Calculations on neutral antisite indium on the calcium sublattice in Ba4CaInAl5 [P-6m2] (44-atom cell, from the pure elements) with r²SCAN yield a formation energy E_f of 0.49 eV.
Calculations on a neutral Se vacancy (site 3 of 4) in Nb2WReSe8 [Pmm2] (24-atom cell, from the pure elements) with r2SCAN+rVV10 yield a formation energy E_f of 3.17 eV.
With r²SCAN, we obtain for neutral antisite aluminum on the arsenic sublattice (site 3 of 7) in InGa3Al3As7 [R3m] (42-atom cell, from the pure elements) a formation energy E_f of 2.91 eV.
Calculations on neutral antisite silicon on the gold sublattice in Y2Ir3AuSi4 [C222] (40-atom cell, from the pure elements) with HSE06 (remark: doubtful: it includes the strain energy of another functional's geometry) yield a formation energy E_f of 0.20 eV.
With rMS-RPBEl, we obtain for a neutral H interstitial in In5AlAs3Sb3 [Pm] (24-atom cell, from the pure elements) (remark: doubtful: it includes the strain energy of another functional's geometry) a formation energy E_f of 1.28 eV.
Calculations on a neutral vacant niobium site in Nb2Sn [I4/mmm] (27-atom cell, Nb-rich) with PBEsol yield a formation energy E_f of 2.24 eV.
Calculations on a neutral Hf-on-Al antisite in Hf3Rh2NiInAl2 [Cm] (27-atom cell, from the pure elements) with r²SCAN yield a formation energy E_f of 1.25 eV.
With HSE06, we obtain for a neutral Nb vacancy (site 1 of 2) in NbC [P63/mmc] (48-atom cell, Nb-rich) (remark: doubtful: it includes the strain energy of another functional's geometry) a formation energy E_f of 5.31 eV.
Calculations on a neutral B vacancy in RbZn2BO3Br2 [R32] (36-atom cell, from the pure elements) with r²SCAN yield a formation energy E_f of 11.12 eV.
With HSE06, we obtain for neutral antisite tin on the sulfur sublattice in Pd3Sn2S2 [I213] (28-atom cell, from the pure elements) (remark: doubtful: it includes the strain energy of another functional's geometry) a formation energy E_f of 0.71 eV.
Calculations on a neutral vacant zirconium site in ZrTiGeSi3 [C2221] (36-atom cell, from the pure elements) with vdW-DF3-opt2 (remark: doubtful: it includes the strain energy of another functional's geometry) yield a formation energy E_f of 3.79 eV.
Calculations on a neutral Pt vacancy in MgPtAl [Pnma] (24-atom cell, from the pure elements) with PBEsol yield a formation energy E_f of 2.93 eV.
With HSE06, we obtain for a neutral vacant chlorine site (next to 2 Mg and 1 Mn) in MgMn2Cl6 [C2/m] (36-atom cell, from the pure elements) (remark: not the ground state; doubtful: it includes the strain energy of another functional's geometry) a formation energy E_f of 4.68 eV.
With WC, we obtain for a neutral vacant lead site (site 2 of 2) in MgPb3S4 [R-3m] (32-atom cell, from the pure elements) (remark: doubtful: it includes the strain energy of another functional's geometry) a formation energy E_f of 2.40 eV.
With PBEsol, we obtain for a neutral vacant selenium site (4-fold site) in RbKSe5 [Cm] (28-atom cell, from the pure elements) a formation energy E_f of 1.10 eV.
With HSE06, we obtain for a neutral vacant tungsten site (site 1 of 3) in Ta2W3S9Se [R3m] (45-atom cell, from the pure elements) (remark: doubtful: it includes the strain energy of another functional's geometry) a formation energy E_f of 6.08 eV.
Calculations on a neutral vacant tin site (4-fold site) in La2Ir4Sn3Sb [P-4m2] (30-atom cell, from the pure elements) with GAM (remark: doubtful: it includes the strain energy of another functional's geometry) yield a formation energy E_f of 1.47 eV.
With HSE06, we obtain for a neutral oxygen interstitial in YSc2O4 [Cmcm] (42-atom cell, from the pure elements) (remark: doubtful: it includes the strain energy of another functional's geometry) a formation energy E_f of -3.28 eV.
With mBEEF, we obtain for a neutral vacant lanthanum site in LaAuCu4 [F-43m] (24-atom cell, from the pure elements) (remark: doubtful: it includes the strain energy of another functional's geometry) a formation energy E_f of 3.42 eV.
Calculations on a neutral vacant platinum site (4-fold site) in Ca2RhPt3Si4 [P-4m2] (40-atom cell, from the pure elements) with r2SCAN+SOC (remark: doubtful: it includes the strain energy of another functional's geometry) yield a formation energy E_f of 2.97 eV.
With PBEsol, we obtain for a neutral gallium interstitial in Ba3CaGa3 [P63/mmc] (42-atom cell, from the pure elements) a formation energy E_f of 0.63 eV.
Calculations on a neutral vacant fluorine site (6-fold site) in Fr3LuF6 [I4/m] (30-atom cell, from the pure elements) with r2SCAN+D3(BJ) (remark: doubtful: it includes the strain energy of another functional's geometry) yield a formation energy E_f of 6.69 eV.
With SCAN+rVV10, we obtain for neutral antisite sulfur on the selenium sublattice (site 3 of 4) in a sheet of Sn3GeS4Se4 (36-atom cell, from the pure elements) (remark: doubtful: it includes the strain energy of another functional's geometry) a formation energy E_f of -0.27 eV.
Calculations on a neutral vacant aluminum site in YAlGe [I4/mmm] (30-atom cell, from the pure elements) with r2SCAN+rVV10 yield a formation energy E_f of 0.32 eV.
With PET-OMAD-S (machine-learned potential), we obtain for neutral antisite vanadium on the iridium sublattice in TiV2Ir [P42/mmc] (32-atom cell, from the pure elements) a formation energy E_f of 2.21 eV.
With r2SCAN+SOC, we obtain for a neutral Ir-on-Ca antisite (15-fold site) in Ca3Ir2Si4 [C2/m] (27-atom cell, from the pure elements) (remark: doubtful: it includes the strain energy of another functional's geometry) a formation energy E_f of 2.29 eV.
Calculations on neutral antisite lanthanum on the platinum sublattice in La3Pt2Si4 [C2/m] (27-atom cell, from the pure elements) with PBEsol yield a formation energy E_f of 3.48 eV.
Calculations on a neutral O vacancy (site 2 of 4) in Lu2ZnO4 [C2/m] (28-atom cell, from the pure elements) with WC (remark: doubtful: it includes the strain energy of another functional's geometry) yield a formation energy E_f of 5.23 eV.
Calculations on a neutral vacant strontium site in BaSr2AlO [Pmmm] (30-atom cell, from the pure elements) with PBEsol yield a formation energy E_f of 1.17 eV.
Calculations on a neutral P vacancy in Ga4N2PAs [Pm] (32-atom cell, from the pure elements) with PBEsol+D3(BJ) (remark: doubtful: it includes the strain energy of another functional's geometry) yield a formation energy E_f of 0.59 eV.
With PET-OMat-S (machine-learned potential), we obtain for a neutral vacant copper site in LaCuZnGa2 [I-4m2] (25-atom cell, from the pure elements) a formation energy E_f of 0.89 eV.
With MS1, we obtain for neutral antisite phosphorus on the indium sublattice (site 2 of 6) in In6N4PAs [P3m1] (36-atom cell, from the pure elements) (remark: doubtful: it includes the strain energy of another functional's geometry) a formation energy E_f of 0.95 eV.